Within an optimally tuned hybrid (PBE-based), SrCa<sub>2</sub>MoO<sub>6</sub> (R3) is found to have a tuned short-range exact-exchange admixture of 22.2 % and a WF spread Ω for the orbital used to tune the hybrid of 1.27 Å².
CsPF<sub>6</sub> (R-3m) was studied in an optimally tuned hybrid (PBE-based), where its tuned short-range exact-exchange admixture equals 52.5 % and its WF spread Ω for the orbital used to tune the hybrid equals 3.24 Å².
Within an optimally tuned hybrid (PBE-based), chalcopyrite CuAlTe<sub>2</sub> is found to have a tuned short-range exact-exchange admixture of 25.7 % and a WF spread Ω for the orbital used to tune the hybrid of 5.26 Å².
Within an optimally tuned hybrid (PBE-based), Ca<sub>2</sub>Mo<sub>3</sub>O<sub>8</sub> (R3m) is found to have a tuned short-range exact-exchange admixture of 16.5 % and a WF spread Ω for the orbital used to tune the hybrid of 5.27 Å².
Hg<sub>2</sub>SnSe<sub>4</sub> (I-4) was studied in an optimally tuned hybrid (PBE-based), where its tuned short-range exact-exchange admixture equals 25.3 % and its WF spread Ω for the orbital used to tune the hybrid equals 4.11 Å².
Within an optimally tuned hybrid (PBE-based), Hf<sub>2</sub>TiN<sub>4</sub> (Imma) is found to have a tuned short-range exact-exchange admixture of 15.0 % and a WF spread Ω for the orbital used to tune the hybrid of 1.93 Å².
ScHf<sub>2</sub>TiN<sub>5</sub> (Cm) was studied in an optimally tuned hybrid (PBE-based), where its tuned short-range exact-exchange admixture equals 13.7 % and its WF spread Ω for the orbital used to tune the hybrid equals 1.90 Å².
Within an optimally tuned hybrid (PBE-based), cubic CsClO4 (F-43m) is found to have a tuned short-range exact-exchange admixture of 45.5 % and a WF spread Ω for the orbital used to tune the hybrid of 2.59 Å².
TlAsF6 (R-3) was studied in an optimally tuned hybrid (PBE-based), where its tuned short-range exact-exchange admixture equals 65.5 % and its WF spread Ω for the orbital used to tune the hybrid equals 2.07 Å².
Tl2ThF6 (#189) was studied in an optimally tuned hybrid (PBE-based), where its tuned short-range exact-exchange admixture equals 61.3 % and its WF spread Ω for the orbital used to tune the hybrid equals 1.91 Å².
Within an optimally tuned hybrid (PBE-based), GaAl(BO<sub>3</sub>)<sub>2</sub> (R-3) is found to have a tuned short-range exact-exchange admixture of 32.5 % and a WF spread Ω for the orbital used to tune the hybrid of 0.85 Å².
β-CsPbBr<sub>3</sub> was studied in an optimally tuned hybrid (PBE-based), where its tuned short-range exact-exchange admixture equals 44.2 % and its WF spread Ω for the orbital used to tune the hybrid equals 1.99 Å².
AgI (Fm-3m) was studied in an optimally tuned hybrid (PBE-based), where its tuned short-range exact-exchange admixture equals 34.3 % and its WF spread Ω for the orbital used to tune the hybrid equals 2.62 Å².
CsH<sub>3</sub> (R3m) was studied in an optimally tuned hybrid (PBE-based), where its tuned short-range exact-exchange admixture equals 36.5 % and its WF spread Ω for the orbital used to tune the hybrid equals 2.89 Å².
Within an optimally tuned hybrid (PBE-based), hexagonal Y<sub>2</sub>O<sub>2</sub>S is found to have a tuned short-range exact-exchange admixture of 33.5 % and a WF spread Ω for the orbital used to tune the hybrid of 2.14 Å².
Within an optimally tuned hybrid (PBE-based), Hg<sub>3</sub>(AsO<sub>4</sub>)I (Pc) is found to have a tuned short-range exact-exchange admixture of 30.3 % and a WF spread Ω for the orbital used to tune the hybrid of 2.67 Å².
Within an optimally tuned hybrid (PBE-based), tetragonal KH<sub>2</sub>AsO<sub>4</sub> is found to have a tuned short-range exact-exchange admixture of 32.1 % and a WF spread Ω for the orbital used to tune the hybrid of 3.57 Å².
Within an optimally tuned hybrid (PBE-based), Tl<sub>4</sub>GeTe<sub>3</sub> (Cc) is found to have a tuned short-range exact-exchange admixture of 20.5 % and a WF spread Ω for the orbital used to tune the hybrid of 8.18 Å².
Within an optimally tuned hybrid (PBE-based), RbTaO3 (Pm-3m) is found to have a tuned short-range exact-exchange admixture of 23.9 % and a WF spread Ω for the orbital used to tune the hybrid of 1.52 Å².
Within an optimally tuned hybrid (PBE-based), RbCu<sub>2</sub>I<sub>3</sub> (Cmcm) is found to have a tuned short-range exact-exchange admixture of 45.4 % and a WF spread Ω for the orbital used to tune the hybrid of 2.40 Å².
CaHfF<sub>6</sub> (Fm-3m) was studied in an optimally tuned hybrid (PBE-based), where its tuned short-range exact-exchange admixture equals 46.6 % and its WF spread Ω for the orbital used to tune the hybrid equals 0.59 Å².
K<sub>2</sub>GeBr<sub>6</sub> (Fm-3m) was studied in an optimally tuned hybrid (PBE-based), where its tuned short-range exact-exchange admixture equals 37.6 % and its WF spread Ω for the orbital used to tune the hybrid equals 8.12 Å².
Tl2SnBr6 (Fm-3m) was studied in an optimally tuned hybrid (PBE-based), where its tuned short-range exact-exchange admixture equals 37.9 % and its WF spread Ω for the orbital used to tune the hybrid equals 1.92 Å².
MgIn<sub>2</sub>Se<sub>4</sub> (I-42m) was studied in an optimally tuned hybrid (PBE-based), where its tuned short-range exact-exchange admixture equals 33.5 % and its WF spread Ω for the orbital used to tune the hybrid equals 2.24 Å².